Calculated properties

Compound & Symmetry & Case & Theory & Result \\
\hline
CoRh9Ir2 & P4/mmm & 193Ir Mössbauer spectrum & r²SCAN & quadrupole splitting (Ir) -0.09 mm/s \\
Ni2IrCu2Zn2 & C2/m & 193Ir Mössbauer spectrum & r²SCAN & quadrupole splitting (Ir) -1.45 mm/s; field gradient Vzz (Ir) -9.38 ×10²¹ V/m²; field gradient's asymmetry (Ir) 0.12 \\
tetragonal CaScTaIr₂ intermetallic & I4̄m2 & 193Ir nuclear gamma resonance (NGR) spectrum & r²SCAN & quadrupole splitting (Ir) -4.44 mm/s; field gradient Vzz (Ir) -28.4 ×10²¹ V/m²; field gradient's asymmetry (Ir) 0.29 \\
orthorhombic Pd₄AuAl intermetallic & Cmmm & 197Au nuclear gamma resonance (NGR) spectrum & r²SCAN & quadrupole splitting (Au) -1.08 mm/s; field gradient Vzz (Au) -10.2 ×10²¹ V/m²; field gradient's asymmetry (Au) 0.07 \\
tetragonal La₂Ir₂Pt₂P₃ (lanthanum iridium platinum phosphide) & I4̄m2 & 193Ir nuclear gamma resonance (NGR) spectrum & r²SCAN & quadrupole splitting (Ir) -1.98 mm/s; field gradient Vzz (Ir) -12.8 ×10²¹ V/m²; field gradient's asymmetry (Ir) 0.20 \\
PtAu2F8 & P21/c & 197Au Mössbauer spectrum & r²SCAN & quadrupole splitting (Au) -2.41 mm/s; field gradient Vzz (Au) -22.6 ×10²¹ V/m²; field gradient's asymmetry (Au) 0.16 \\
monoclinic Hf₄Rh₅Ir intermetallic & C2/m & 193Ir nuclear gamma resonance (NGR) spectrum & r²SCAN & quadrupole splitting (Ir) 3.88 mm/s; field gradient Vzz (Ir) 21.9 ×10²¹ V/m²; field gradient's asymmetry (Ir) 0.97 \\
monoclinic IrZn intermetallic & C2/m & 193Ir nuclear gamma resonance (NGR) spectrum & r²SCAN & quadrupole splitting (Ir) 0.89 mm/s; field gradient Vzz (Ir) 5.57 ×10²¹ V/m²; field gradient's asymmetry (Ir) 0.44 \\
ScIrAl5 & P4/mmm & 193Ir Mössbauer spectrum & r²SCAN & quadrupole splitting (Ir) 1.26 mm/s; field gradient Vzz (Ir) 8.20 ×10²¹ V/m²; field gradient's asymmetry (Ir) 0.00 \\
monoclinic LiAuI₄ (lithium gold iodide) & P2₁/c & 197Au nuclear gamma resonance (NGR) spectrum & r2SCAN+rVV10 & quadrupole splitting (Au) 0.54 mm/s; field gradient Vzz (Au) 4.73 ×10²¹ V/m²; field gradient's asymmetry (Au) 0.72 \\
orthorhombic La₂IrAgZn₄ intermetallic & Amm2 & 193Ir nuclear gamma resonance (NGR) spectrum & r²SCAN & quadrupole splitting (Ir) 5.97 mm/s; field gradient Vzz (Ir) 38.4 ×10²¹ V/m²; field gradient's asymmetry (Ir) 0.22 \\
tetragonal SnRuIrO₆ (tin ruthenium iridium oxide) & P4₂nm & 193Ir nuclear gamma resonance (NGR) spectrum & r²SCAN & quadrupole splitting (Ir) -4.38 mm/s; field gradient Vzz (Ir) -25.7 ×10²¹ V/m²; field gradient's asymmetry (Ir) 0.81 \\
orthorhombic La₃Ir₂Cu₂Ge₄ (lanthanum iridium copper germanide) & Immm & 193Ir nuclear gamma resonance (NGR) spectrum & r²SCAN & quadrupole splitting (Ir) -0.86 mm/s; field gradient Vzz (Ir) -5.58 ×10²¹ V/m²; field gradient's asymmetry (Ir) 0.17 \\
Ti4Ir2Pd3 & C2/m & 193Ir Mössbauer spectrum & r²SCAN & quadrupole splitting (Ir) -1.63 mm/s; field gradient Vzz (Ir) -9.92 ×10²¹ V/m²; field gradient's asymmetry (Ir) 0.64 \\
La2IrAgAu & P4/nmm & 193Ir Mössbauer spectrum & r²SCAN & quadrupole splitting (Ir) 2.66 mm/s; field gradient Vzz (Ir) 17.3 ×10²¹ V/m²; field gradient's asymmetry (Ir) 0.00 \\
monoclinic FeIrO₄ (iron iridium oxide) & P2/c & 193Ir nuclear gamma resonance (NGR) spectrum & r²SCAN & quadrupole splitting (Ir) 1.60 mm/s; field gradient Vzz (Ir) 9.06 ×10²¹ V/m²; field gradient's asymmetry (Ir) 0.97 \\
Hf2Au2Zn15 & R-3m & 197Au Mössbauer spectrum & r²SCAN & quadrupole splitting (Au) -0.41 mm/s; field gradient Vzz (Au) -3.82 ×10²¹ V/m²; field gradient's asymmetry (Au) 0.00 \\
orthorhombic HfCuAu₂ intermetallic & Pmmn & 197Au nuclear gamma resonance (NGR) spectrum & r²SCAN & quadrupole splitting (Au) 0.99 mm/s; field gradient Vzz (Au) 9.33 ×10²¹ V/m²; field gradient's asymmetry (Au) 0.16 \\
C11H20AuClN2 & C2/c & 197Au Mössbauer spectrum & r2SCAN+rVV10 & quadrupole splitting (Au) -7.08 mm/s; field gradient Vzz (Au) -66.7 ×10²¹ V/m²; field gradient's asymmetry (Au) 0.08 \\
orthorhombic AuGe₂SiSr₂ & Fmmm & 197Au nuclear gamma resonance (NGR) spectrum & r²SCAN & quadrupole splitting (Au) 3.47 mm/s; field gradient Vzz (Au) 32.3 ×10²¹ V/m²; field gradient's asymmetry (Au) 0.28 \\
monoclinic YAuSnTe₃ (yttrium gold tin telluride) & P2₁/m & 197Au nuclear gamma resonance (NGR) spectrum & r2SCAN+rVV10 & quadrupole splitting (Au) 2.50 mm/s; field gradient Vzz (Au) 22.5 ×10²¹ V/m²; field gradient's asymmetry (Au) 0.55 \\
orthorhombic Ta₄W₃Ir intermetallic & Pmmm & 193Ir nuclear gamma resonance (NGR) spectrum & r²SCAN & quadrupole splitting (Ir) 3.71 mm/s; field gradient Vzz (Ir) 24.0 ×10²¹ V/m²; field gradient's asymmetry (Ir) 0.11 \\
orthorhombic Al₃Ir₂NiTiZr₂ & Amm2 & 193Ir nuclear gamma resonance (NGR) spectrum & r²SCAN & quadrupole splitting (Ir) 6.52 mm/s; field gradient Vzz (Ir) 42.0 ×10²¹ V/m²; field gradient's asymmetry (Ir) 0.20 \\
orthorhombic Ca₃AuGa₂ intermetallic & Cmmm & 197Au nuclear gamma resonance (NGR) spectrum & r²SCAN & quadrupole splitting (Au) 0.31 mm/s; field gradient Vzz (Au) 2.86 ×10²¹ V/m²; field gradient's asymmetry (Au) 0.45 \\
Ti2NiIr & Fmmm & 193Ir Mössbauer spectrum & r²SCAN & quadrupole splitting (Ir) 0.60 mm/s; field gradient Vzz (Ir) 3.75 ×10²¹ V/m²; field gradient's asymmetry (Ir) 0.45 \\
Ba2AgAuP2 & P-6m2 & 197Au Mössbauer spectrum & r2SCAN+rVV10 & quadrupole splitting (Au) 5.85 mm/s; field gradient Vzz (Au) 55.2 ×10²¹ V/m²; field gradient's asymmetry (Au) 0.00 \\
orthorhombic ScCoIr intermetallic & Imma & 193Ir nuclear gamma resonance (NGR) spectrum & r²SCAN & quadrupole splitting (Ir) -4.78 mm/s; field gradient Vzz (Ir) -30.8 ×10²¹ V/m²; field gradient's asymmetry (Ir) 0.20 \\
orthorhombic RhIrPt₁₄ intermetallic & Amm2 & 193Ir nuclear gamma resonance (NGR) spectrum & r²SCAN & quadrupole splitting (Ir) 0.34 mm/s; field gradient Vzz (Ir) 2.14 ×10²¹ V/m²; field gradient's asymmetry (Ir) 0.44 \\
tetragonal Cu₂AuAl intermetallic & P4/mmm & 197Au nuclear gamma resonance (NGR) spectrum & r²SCAN & quadrupole splitting (Au) -0.77 mm/s; field gradient Vzz (Au) -7.31 ×10²¹ V/m²; field gradient's asymmetry (Au) 0.00 \\
orthorhombic NdAuAs₂ (neodymium gold arsenide) & Pnma & 197Au nuclear gamma resonance (NGR) spectrum & r²SCAN & quadrupole splitting (Au) 1.19 mm/s; field gradient Vzz (Au) 11.2 ×10²¹ V/m²; field gradient's asymmetry (Au) 0.00 \\
orthorhombic Ca₂Ir₂ZnAl intermetallic & Ibam & 193Ir nuclear gamma resonance (NGR) spectrum & r²SCAN & quadrupole splitting (Ir) 0.53 mm/s; field gradient Vzz (Ir) 3.11 ×10²¹ V/m²; field gradient's asymmetry (Ir) 0.82 \\
orthorhombic AuIn₄ intermetallic & Ccce & 197Au nuclear gamma resonance (NGR) spectrum & r²SCAN & quadrupole splitting (Au) -0.10 mm/s; field gradient Vzz (Au) -0.91 ×10²¹ V/m²; field gradient's asymmetry (Au) 0.36 \\